Simulation summary

compound & symmetry & system & functional & calculated energy of the lowest unoccupied state relative to the highest occupied state [eV] \\
\hline
HfSnS4 & Imma & Bi at the Hf position, 1 in every 4 substituted & optB88-vdW & 0.000 \\
SnSiGe2 & Pm & neutral Ge antisite on the Si site (next to 4 Ge), supercell size: 32 atoms & LDA & 0.000 \\
HfTi3Zn4 & P4/mmm & neutral Hf antisite on the Ti site (site 1 of 2), supercell size: 32 atoms & HSE06 & 0.000 \\
Cd2HgZnTe4 & R3m & Ga at the Hg position, 1 in every 4 substituted & PBEsol & 0.000 \\